Simulation summary

Crystal & System & Theory & Remark & ¹⁷O C_Q [MHz] \\
\hline
amorphous InGaZnO4 of low density (5.24 g/cm³) & O atom (bonded to 1 In, 1 Ga and 2 Zn; 3.94 Å from the defect) at interstitial H (charge -1; as H on metal; nearest metals Zn at 1.6 Å, Zn at 1.7 Å, Ga at 2.7 Å, Zn at 3.1 Å and In at 3.1 Å) & HSE06 on r2SCAN geometries & such values missed their lab check; a learned potential made the glass; usually not the lowest form at this charge & 2.44 \\